First-principles data

Sr3Ga3TaSi2O14 [P321] by HSE06 => calculated least direct gap 5.91 eV
CoErGe [Pnma] by r²SCAN => shear modulus 70 GPa, Young's modulus 170 GPa
Al16Pd7Ti6 [Fm-3m] by r2SCAN+rVV10 => magnetic moment 0.0 μB per atom
Cd2SSe (1 2 0) [Pna2_1] by r²SCAN => ionization energy 6.1 eV
Cu2K2Te4Th [C2/m], neutral Cu monovacancy (VCu), Cu-rich by r²SCAN => formation energy 0.3 eV
InPdY (10-11) [P-62m] by r²SCAN => surface energy 1.3 J/m²
Pb15RuTe24 [P1] by r2SCAN+rVV10 => shear modulus 11 GPa, Young's modulus 30 GPa
GaInSe3 (10-11) [P6_1] by r²SCAN => surface energy 0.4 J/m²